First-principles data

monoclinic Ga₂Ti₆O₁₃ in C2/m, No. 12; r2SCAN with independent particles and HSE06's gap, at long wavelengths; independent-particle birefringence Δn in the long-wavelength limit 0.058; static refractive index in the independent-particle approximation 2.32
Li2Tl12TiNb6O24 in C2/m; r2SCAN with independent particles and HSE06's gap, at long wavelengths; independent-particle birefringence Δn in the long-wavelength limit 0.069; static refractive index in the independent-particle approximation 2.11
monoclinic Si₁₃F₄₂ in Pm, No. 6; r2SCAN with independent particles and HSE06's gap, at long wavelengths; independent-particle birefringence Δn in the long-wavelength limit 0.134; static refractive index in the independent-particle approximation 1.34
monoclinic La₂FeMoO₆ in P2₁/c, No. 14; r2SCAN+U with independent particles and r2SCAN+U's gap, at long wavelengths; independent-particle birefringence Δn in the long-wavelength limit 0.040; static refractive index in the independent-particle approximation 2.45